BCTi2 [P2_1/m] was studied in r²SCAN, where its E_f equals -0.94 eV/atom.
Au4In3Sb3 [P3m1] was studied in r²SCAN, where its E_f equals -0.12 eV/atom.
Within r²SCAN, As3Ge4Hf6Pd4Pt3 [R3] is found to have an E_f of -0.83 eV/atom.
Within r²SCAN, Ag2NiO2 [C2/m] is found to have an E_f of -0.61 eV/atom.
Within r²SCAN, Ba5K2Nb8O26 [Immm] is found to have an E_f of -3.05 eV/atom.
Si5C5H2 [P-3m1] was studied in r2SCAN+rVV10, where its E_f equals -0.26 eV/atom.
Ni2O14PbRe2Te [P3] was studied in r2SCAN+U+rVV10, where its E_f equals -1.41 eV/atom.
Al2CTa3 [P4_132] was studied in r²SCAN, where its E_f equals -0.53 eV/atom.